We ran LAK on YAgSSe [P21, no. 4] (P = 8 GPa) and found that its electron effective mass m* is 0.70 m0.

We ran GAM on LaLuCu2O4 [P-3m1, no. 164] and found that its electron effective mass m* is 0.85 m0.

When C26H26S2 [P-1, no. 2] (P = 4 GPa) is calculated with DFT-LDA, the electron effective mass m* is 1.93 m0.

We ran BEEF-vdW on ordered Cs0.5Rb0.5HCl2 [I422, no. 97] (P = 0.5 GPa) and found that its electron effective mass m* is 0.46 m0.

When Li4H16As3PC4O12 [P1] is calculated with rVV10 (remark: doubtful: the cell isn't fully relaxed), the electron effective mass m* is 0.59 m0.

We ran GLLB-SC on ordered Cd0.25Hg0.25Zn0.5Te [Pm, no. 6] (+1.2% (001) biaxial strain) and found that its electron effective mass m* is 0.05 m0.

When ordered PbS0.4Se0.2Te0.4 [I4mm, no. 107] is calculated with DFT-LDA, the electron effective mass m* is 1.72 m0.

We ran MN15-L on InBiSSe2 [P3m1, no. 156] and found that its electron effective mass m* is 0.31 m0.